Calculated properties

In6GaP2Sb5 (space group R3m) (at 1.5 GPa) was studied in PBEsol, where its atomic volume equals 30 Å³/atom.

NaBaHgBi (space group F-43m, No. 216) was studied in PET-OMAD-S (machine-learned potential), where its atomic volume equals 32 Å³/atom.

Within SevenNet-0 (machine-learned potential), Sr₂HfMoO₆ (space group Fm-3m, No. 225) is found to have an atomic volume of 14 Å³/atom.

Within PBEsol, PbHg2Se2Te (space group Immm) is found to have an atomic volume of 26 Å³/atom.

Sn₃P₄ (space group P-43m, No. 215) was studied in r2SCAN, where its atomic volume equals 25 Å³/atom.

Ru₆Al₅Pb (space group Cmmm, No. 65) was studied in PBEsol, where its atomic volume equals 14 Å³/atom.

Ba₄Au₂BiP (space group Pmmm, No. 47) was studied in r2SCAN, where its atomic volume equals 33 Å³/atom.

Within HSE06, NaBaCdSb (space group F-43m, No. 216) is found to have an atomic volume of 33 Å³/atom.

HgZn₄S₃Se₂ (space group Imm2, No. 44) was studied in PBEsol, where its atomic volume equals 22 Å³/atom.

Within LDA, Cs2MgCdAg2S4 (space group C222) is found to have an atomic volume of 25 Å³/atom.

RhCo3Ni2Pt6 (space group I4/mmm) was studied in HSE06 (remark: doubtful), where its atomic volume equals 14 Å³/atom.

AgAlSiTe4 (space group I-4) (+1.6% uniaxial strain along [001]) was studied in HSE06, where its atomic volume equals 31 Å³/atom.